Simulation summary

When the point defect Sc(Ti) in C54-titanium disilicide (-3% (010) epitaxial strain, dopant fraction 1/12) is calculated with GGA-PBE, the DOS within ~0.4 eV of EF is 0.367 states/eV per atom.
We ran PBE+D3(BJ) on the point defect Bi(S) (next to 3 Mo) in HfMoS4 (P-6m2) (6.25% Bi doping) and found that its DOS within ~0.4 eV of EF is 0.343 states/eV per atom.
When AlTiO3 (R3c) is calculated with BLYP, the DOS within ~0.4 eV of EF is 0.504 states/eV per atom, the electron spin polarization in an energy window around EF is 95.46 % and the largest atomic spin magnetic moment is 0.882 μB.
When Mn substituting for Ti (8-fold site) in HfTi2NiSi4 (Pm) (25% Mn) is calculated with GGA-PBEsol, the DOS within ~0.4 eV of EF is 0.575 states/eV per atom, the electron spin polarization in an energy window around EF is 2.09 %, the net magnetic moment of the simulation cell (spin only) is 1.574 μB and the largest atomic spin magnetic moment is 1.881 μB.
When hcp Al (P63/mmc) is calculated with r²SCAN, the DOS within ~0.4 eV of EF is 0.384 states/eV per atom.
When N substituting for O (site 1 of 8) in MoCr3O8 (Pm) (12.5% N) is calculated with BLYP, the DOS within ~0.4 eV of EF is 0.339 states/eV per atom, the electron spin polarization in an energy window around EF is 57.70 %, the net magnetic moment of the simulation cell (spin only) is 6.629 μB and the largest atomic spin magnetic moment is 2.458 μB.
We ran LDA on Hf3NbN4 (Pm-3m) and found that its DOS within ~0.4 eV of EF is 0.371 states/eV per atom.
When the neutral point defect V(Si) (site 2 of 4) in TaTiSi4 (Amm2) (supercell of 30 atoms) is calculated with r²SCAN+SOC, the DOS within ~0.4 eV of EF is 0.307 states/eV per atom.
When Mg2CuAuSn2 (P-4m2) is calculated with PBE+D3(BJ), the DOS within ~0.4 eV of EF is 0.342 states/eV per atom.
When the neutral point defect O(i) in RhRu (R-3m) (supercell of 32 atoms) is calculated with TPSS, the DOS within ~0.4 eV of EF is 1.152 states/eV per atom.
We ran GGA-PBEsol on a neutral Ge vacancy (6-fold site) in HfGe2 (Cmcm) (30-atom cell) and found that its DOS within ~0.4 eV of EF is 0.274 states/eV per atom.
When the point defect O(N) (site 3 of 4) in W2TaN3 (P-6m2) (5.56% O doping) is calculated with GGA-PBE, the DOS within ~0.4 eV of EF is 0.376 states/eV per atom.
When P substituting for Se (site 2 of 4) in 4Hc-TaSe2 (P63mc) (1 in 24) is calculated with PBE+D3(BJ), the DOS within ~0.4 eV of EF is 0.647 states/eV per atom.
We ran GGA-PBE on Ni2CoSi4Ge2 (Imm2) and found that its DOS within ~0.4 eV of EF is 0.259 states/eV per atom and its mixing energy relative to CoNi2Si6 and CoNi2Ge6 in the Immm structure is 34.15 meV per atom.
We ran r²SCAN on the neutral point defect Y(Lu) in LuYB4C4 (P4/m) (supercell of 40 atoms) and found that its DOS within ~0.4 eV of EF is 0.160 states/eV per atom.
We ran optB88-vdW on Ni6Pd3Fe2Mn (Pm) and found that its DOS within ~0.4 eV of EF is 0.834 states/eV per atom, its electron spin polarization in an energy window around EF is -42.65 % and its largest atomic spin magnetic moment is 3.500 μB.
We ran LAK on NiCoSi4 (Pmmn) (remark: doubtful) and found that its DOS within ~0.4 eV of EF is 0.172 states/eV per atom.
When Fe2P-type dipalladium silicide is calculated with GGA-PBE, the DOS within ~0.4 eV of EF is 0.207 states/eV per atom.
We ran rSCAN on vanadium incorporated on the Hf sublattice (next to 1 C and 2 N) in Hf4CN (Cmmm) (25% V doping) and found that its DOS within ~0.4 eV of EF is 0.512 states/eV per atom.
When Pd3IrPt2Ge3 (Pm) is calculated with GGA-PBE, the DOS within ~0.4 eV of EF is 0.342 states/eV per atom.
We ran GFN1-xTB (tight binding) on B6N3SbP2 (P31m) and found that its DOS within ~0.4 eV of EF is 0.199 states/eV per atom and its highest phonon frequency at q = 0 for the cell used in the calculation is 1042 1/cm.
We ran GGA-PBEsol on the point defect Au(Cu) (site 2 of 2) in Al8CdCu3 (Cmmm) (site fraction 1/6) and found that its DOS within ~0.4 eV of EF is 0.268 states/eV per atom.
We ran r²SCAN on the point defect Nb(Sn) in SnSiGe2 (P3m1) (+2% (0001) epitaxial strain, dopant fraction 1/9) and found that its DOS within ~0.4 eV of EF is 0.144 states/eV per atom.
We ran GGA-PBE on MoTa (Pm-3m) and found that its DOS within ~0.4 eV of EF is 0.677 states/eV per atom, its Drude plasma energy ħω_p averaged over directions is 8.158 eV and its bulk resistivity × MFP, directional mean is 6.666 10⁻¹⁶ Ω m².
When tungsten digermanide (I4/mmm) is calculated with MS2, the DOS within ~0.4 eV of EF is 0.278 states/eV per atom.
When half-Heusler BiPtLu is calculated with GGA-PBEsol, the DOS within ~0.4 eV of EF is 0.092 states/eV per atom.
When Fe4Co3Pd (Im-3m) is calculated with GGA-PBE, the DOS within ~0.4 eV of EF is 0.930 states/eV per atom, the electron spin polarization in an energy window around EF is -68.52 % and the largest atomic spin magnetic moment is 2.735 μB.
When CoMn (P4/mmm) is calculated with GGA-PBE, the DOS within ~0.4 eV of EF is 1.363 states/eV per atom, the electron spin polarization in an energy window around EF is 27.21 % and the largest atomic spin magnetic moment is 1.045 μB.
We ran WC on the point defect S(N) (site 3 of 3) in TiZrHfN3 (C2) (site fraction 1/15) and found that its DOS within ~0.4 eV of EF is 0.396 states/eV per atom.
We ran GGA-PBEsol on Sc7La (P-6m2) and found that its DOS within ~0.4 eV of EF is 1.648 states/eV per atom, its G_VRH is 27.62 GPa, its E_VRH is 70.00 GPa, its highest phonon frequency at q = 0 for the cell used in the calculation is 206.6 1/cm, its ν (Hill average) is 0.267 and its aggregate compressional wave velocity VP is 4.791 km s⁻¹.
When the point defect Ga(Zn) in hcp zinc metal (P6_3/mmc) (site fraction 1/36) is calculated with r²SCAN, the DOS within ~0.4 eV of EF is 0.179 states/eV per atom.
When a neutral Se interstitial in TaMoSe3Te (P3m1) (24-atom cell) is calculated with r²SCAN+rVV10 (remark: doubtful: the cells may differ in a second way, such as a distortion that only some of them made, so their differences needn't come from the stated change), the DOS within ~0.4 eV of EF is 0.320 states/eV per atom.